With vdW-DF2, we obtain for a neutral Pt-site vacancy (V$_{\mathrm{Pt}}$) (site 1 of 3) in Mg-Y-Pt compound Mg$_{4}$YPt$_{5}$ in P4/mmm, no. 123 (40-atom host supercell) a density of states within about 0.4 eV of the Fermi energy of 0.331 states/eV per atom.
Calculations on Au on the Pt site (Au$_{\mathrm{Pt}}$) in Fe-Pt-Pd-Ni compound FePtPdNi$_{5}$ in Amm2, no. 38 (substitution level 1/4) with optPBE-vdW yield a density of states within about 0.4 eV of the Fermi energy of 1.194 states/eV per atom, a net spin magnetisation per cell of 25.32 μB and a maximum site-projected spin moment of 2.906 μB.
Calculations on B2 PdIn with rev-vdW-DF2 yield a density of states within about 0.4 eV of the Fermi energy of 0.372 states/eV per atom.
Calculations on a neutral Zn antisite on the In site (Zn$_{\mathrm{In}}$) (2-fold site) in Rh-Zn-In compound Rh$_{2}$ZnIn$_{5}$ in P4$_{2}$/m, no. 84 (32-atom host supercell) with HSE06 yield a density of states within about 0.4 eV of the Fermi energy of 0.266 states/eV per atom.